Crystal	Case	Theory	Remark	Result
dehydrated amorphous SiO2 with strained, exposed Si sites and 1.4 free OH/nm²	Cl atom (in ClF; bonded to F, and to O of the surface) of reacted ClF3 (split into ClFO (with O from the slab, with no bond to the surface) and 2 × F (on Si)), adsorbed at a surface density of 0.69 × 10¹⁴ per cm²	HSE06 ΔSCF on r2SCAN+rVV10 geometries	its lab check passed, but had no case like this; one small patch, and a learned potential made the glass; the surface is metastable, as it has a lower form; other products may be lower; less sure, as electrons probably drifted into a level that the hole pulls down	core-level Cl 2p3/2 binding energy (from the vacuum level of the adsorbate-free surface, calibrated to one measured line) 211.22 eV
Ru(0001) with a quarter monolayer of atomic oxygen adsorbed at hcp hollows in a (2×2) arrangement	Cl atom (bonded to Hf, and to Ru of the surface; one of 2 alike) of intact adsorbed HfCl4, adsorbed at a surface density of 0.99 × 10¹⁴ per cm²	r2SCAN ΔSCF on r2SCAN+rVV10 geometries	its lab check passed, but had no case like this	core-level Cl 2p3/2 binding energy (from the Fermi level, calibrated to one measured line) 198.58 eV
surface-hydroxylated m-HfO2(-111) (2.3 OH_t and 2.3 OH_br per nm²)	Cl atom (in Cl5Si2; bonded to Si; Cl-Si 2.04 Å; one of 2 alike) of reacted Si2Cl6 (split into Cl5Si2 (on Hf and O) and Cl (on Hf)), adsorbed at a surface density of 0.76 × 10¹⁴ per cm²	HSE06 ΔSCF on r2SCAN+rVV10 geometries	its lab check passed, but had no case like this; other products may be lower	core-level Cl 2p3/2 binding energy (from the vacuum level of the adsorbate-free surface, calibrated to one measured line) 204.60 eV
Si(100)-(2×1), with one F on each dimer atom	Cl atom (bonded to Mo; one of 2 alike) of intact adsorbed MoO2Cl2, coverage 0.85 per nm²	HSE06 ΔSCF on r2SCAN+rVV10 geometries	its lab check passed, but had no case like this; a bond of the surface opens; less sure, as electrons probably drifted into a level that the hole pulls down	core-level Cl 2p3/2 binding energy (from the vacuum level of the adsorbate-free surface, calibrated to one measured line) 204.75 eV
Ir(111), with a quarter layer of O in fcc hollows (2×2)	Cl atom (bonded to Ta; Cl-Ta 2.34 Å) of intact adsorbed TaCl5, coverage 0.98 per nm²	PBEsol ΔSCF on r2SCAN+rVV10 geometries	its lab check passed, but had no case like this; at best metastable, as a reacted form is lower; a bond of the surface opens	core-level Cl 2p3/2 binding energy (from the Fermi level, calibrated to one measured line) 197.59 eV
amorphous Al2O3 with 7.2 OH groups/nm²	Cl atom (bonded to Hf, and to Al of the surface) of intact adsorbed HfCl4, adsorbed at a surface density of 0.90 × 10¹⁴ per cm²	PBEsol ΔSCF on r2SCAN+rVV10 geometries	its lab check passed, but had no case like this; one small patch, and a learned potential made the glass; the surface is metastable, as it has a lower form; a bond of the surface opens	core-level Cl 2p3/2 binding energy (from the vacuum level of the adsorbate-free surface, calibrated to one measured line) 203.75 eV
amorphous InGaZnO4 with 6.9 OH groups/nm²	Cl atom (bonded to Ga; accepting an H bond from O; one of 2 alike) of intact adsorbed GaCl3, adsorbed at a surface density of 0.86 × 10¹⁴ per cm²	HSE06 ΔSCF on r2SCAN+rVV10 geometries	its lab check passed, but had no case like this; one small patch, and a learned potential made the glass; the surface is metastable, as it has a lower form; at best metastable, as a reacted form is lower	core-level Cl 2p3/2 binding energy (from the vacuum level of the adsorbate-free surface, calibrated to one measured line) 204.45 eV
clean NiSi(010) (Pnma setting, b the shortest axis)	Cl atom (in Cl3Si; bonded to Si; one of 2 alike) of reacted SiCl4 (split into Cl3Si (on Ni and Si) and Cl (on Si)), adsorbed at a surface density of 0.89 × 10¹⁴ per cm²	RPBE ΔSCF on r2SCAN+rVV10 geometries	its lab check passed, but had no case like this; the thin slab distorts; the surface is metastable, as it has a lower form; other products may be lower	core-level Cl 2p3/2 binding energy (from the Fermi level, calibrated to one measured line) 199.61 eV
adsorbate-free Mo (110) facet	Cl atom (in Cl4W; bonded to W, and to 3 Mo of the surface) of the adsorbed product of the step WCl5 → WCl4* + Cl*, adsorbed at a surface density of 0.89 × 10¹⁴ per cm²	RPBE ΔSCF on r2SCAN+rVV10 geometries	its lab check passed, but had no case like this; the product may have lower forms	core-level Cl 2p3/2 binding energy (from the Fermi level, calibrated to one measured line) 199.54 eV
pristine RuAl(110)	Cl atom (in Cl3MoO; bonded to Mo, and to Ru of the surface) of reacted MoOCl4 (split into Cl3MoO (on Al and Ru) and Cl (on Al and Ru)), adsorbed at a surface density of 1.00 × 10¹⁴ per cm²	r2SCAN ΔSCF on r2SCAN+rVV10 geometries	its lab check passed, but had no case like this; other products may be lower	core-level Cl 2p3/2 binding energy (from the Fermi level, calibrated to one measured line) 198.80 eV